1. gas-phase reaction Se(SiMe3)2 → Se(SiMe3) + SiMe3: PBE0-D3(BJ) Se-Si bond length to the leaving ligand in the reactant 2.290 Å, total Wiberg-Mayer bond order to the leaving ligand 0.94, reciprocal of the compliance constant of the bond that breaks 187 N/m, q_Bader(LG), reactant (LG = leaving group) 0.65 e, De (frozen fragment geometries) 357 kJ mol⁻¹